At the DFT-r2SCAN level, hexagonal Rh3W in P6_3/mmc shows an interband ε2 (0.5 eV) of 47, an interband ε2 (0.75 eV) of 40, an interband ε2 (1 eV) of 38, an interband ε2 (1.25 eV) of 31, an interband ε2 (1.5 eV) of 38 and an interband ε2 (2 eV) of 48.

According to DFT-r2SCAN, hexagonal Sc5Te3 in P6_3/mcm has a field gradient Vzz (Te) of 2.04 ×10²¹ V/m² and a field gradient's asymmetry (Te) of 0.08.

According to DFT-r2SCAN, monoclinic Ga3Au2Sr2 in C2/m has an interband ε2 (3 eV) of 7.9 and an interband ε2 (5 eV) of 5.4.

According to DFT-r2SCAN, tetragonal Sn2GaPtBa in I4mm has a shear modulus of 34.7 GPa, a Young's modulus of 88.9 GPa, a Poisson ratio of 0.28, a density of 8.42 g/cm³, a hydrostatic bulk modulus of 67.6 GPa and a universal anisotropy index of 0.08.

At the r2SCAN+U shifted to the HSE06 gap level, Li8Mn4O11 in P1 shows an onset of direct absorption at 1 per μm of 3.37 eV, a computed onset above band gap of 0.05 eV, an onset of direct absorption at 10 per μm of 4.27 eV, a direct absorption at 589 nm of 0.00 per μm and an efficiency of an ideal solar cell 0.5 μm thick by direct absorption of 1.7 %.

According to DFT-r2SCAN, cubic AlCo4Ti in F-43m has a net magnetic moment of 0.88 μB per atom.

According to r2SCAN+rVV10, Tl2Cu2PuSe4 in C2/m has a states at Fermi level with spin-orbit coupling of 0.34 per eV per atom.

At the DFT-r2SCAN level, hexagonal Nb2BAs in P6_3/mmc shows an elastic constant (C11) of 316 GPa, an elastic constant (C12) of 118 GPa, an elastic constant (C13) of 140 GPa, an elastic constant (C33) of 369 GPa and an elastic constant (C44) of 190 GPa.

At the DFT-r2SCAN level, HfFe4As2 in P42/mnm shows a states at the Fermi level of 0.59 per eV per atom.

According to DFT-HSE06, monoclinic EuHfAs2O8 in C2 has a computed least direct gap of 2.17 eV.

At the DFT-r2SCAN level, triclinic CaBaAs2O7 in P-1 shows a formation energy of -2.29 eV per atom.

According to DFT-r2SCAN, monoclinic Zr6C5O in C2/m has a permittivity at 633 nm (ε1) of 5.0 and a permittivity at 633 nm (ε2) of 7.0.

According to DFT-r2SCAN, orthorhombic Pd2SrSi in Cmcm has a mean Bader basin volume (Sr) of 19.8 Å³, a mean Bader basin volume (Pd) of 23.6 Å³ and a mean Bader basin volume (Si) of 15.9 Å³.

At the DFT-r2SCAN level, cubic Zr4CuSe8 in F-43m shows a shear modulus of 25.7 GPa, a Young's modulus of 66.9 GPa, a Poisson ratio of 0.30, a density of 5.47 g/cm³, a hydrostatic bulk modulus of 56.7 GPa and a universal anisotropy index of 0.24.

According to DFT-r2SCAN, tetragonal RhNb8 in I4/mmm has a nearest neighbours (Nb–Rh) of 2.80 Å and a nearest neighbours (Nb–Nb) of 2.81 Å.

At the r2SCAN+U level, CsBaFe3F12 in C2/c shows a mean Bader charge (Cs) of 0.95 e, a mean Bader charge (Ba) of 1.77 e, a mean Bader charge (Fe) of 2.15 e and a mean Bader charge (F) of -0.76 e.